| Compound | System | Functional | Remark | Result |
|---|---|---|---|---|
| H_i in a-In-Sn-Zn-O (In:Sn:Zn = 1:1:1) | E<sub>F</sub> at the CBM, referenced to ½H<sub>2</sub> | HSE06 (relaxed in HSE06) | a learned potential made the glass; the activation energy is too high, to judge by measurements on In-Ga-Zn oxides | SD over samples of E<sub>f</sub>,min + E<sub>m</sub>,LR, q = +1 0.10 eV |
| an O vacancy in amorphous In-Ga-Zn oxide (In:Ga:Zn = 2:1:2) | Fermi level at the conduction band minimum, against ½O2 | HISS | a learned potential made the glass; not checked against measurements | SD over samples of E<sub>f</sub>,min + E<sub>m</sub>,LR, q = +2 0.15 eV |